Calculated properties

Formula  Symmetry  System  Functional  Remark  Result  experiment
V$_5$MnFe$_4$  P4/mmm  -  DFT-PBEsol  -  lowest optical phonon frequency at Γ (imaginary shown as negative) 73.29 cm^-1  -
SrRuGa (101) surface  P4/nmm  slab thickness = 7.5 Å  HSEsol  doubtful  electronic density of states near the Fermi level (within about 0.2 eV) 0.275 states/eV per atom  -
HoH$_3$O$_3$  P6$_3$/m  -  DFT-PBEsol  -  largest atomic spin magnetic moment 3.902 μ_B  -
CaPtZn$_3$ (110) surface  Cmcm  slab thickness = 20.5 Å  SOGGA  -  electronic density of states near the Fermi level (within about 0.2 eV) 0.396 states/eV per atom  -
Na$_4$SnSe$_4$  P$\bar{4}$2$_1$c  -  HSEsol  -  computed E$_g$ 2.4 eV  Na4SnSe4 (tetragonal): band gap 2.17 eV (single crystal)
Pd2SeS  P42  -  PET-MAD-S 1.6 (machine-learned potential)  -  transverse elastic wave velocity in the polycrystal 1.947 km s⁻¹; θ$_D$ from elastic constants 247.2 K  -
HfTaSe$_3$Te  P3m1  neutral Ta-on-Hf antisite defect (TaHf), 24-atom supercell, referenced to the pure elements  PET-MAD-S 1.6 (machine-learned potential)  doubtful: it includes the strain energy of another functional's geometry  ΔE$_f$ 2.1 eV  -
BeCd$_3$Te$_4$ (100) surface  I$\bar{4}$2m  slab thickness = 15.7 Å  vdW-DF3-opt2  -  computed E$_g$ 0.7 eV  -
TiWCoPt  Pmmm  substitutional Pb on the Pt site (PbPt), substitution level 1/8  TM  doubtful: it includes the strain energy of another functional's geometry  energy of substitution 2.6 eV  -
YZn$_2$Sn$_2$  Cmcm  -  DFT-PBEsol  -  formation energy per atom -0.4 eV atom⁻¹  -
Y2PtSi  Amm2  neutral Pt vacancy, 24-atom cell, from the pure elements  DFT-HSE06  doubtful: it includes the strain energy of another functional's geometry  ΔE$_f$ 2.8 eV  -
Zr$_2$Pt$_2$Ga  C2/c  -  DFT-r2SCAN  -  formation energy per atom -1.0 eV atom⁻¹  -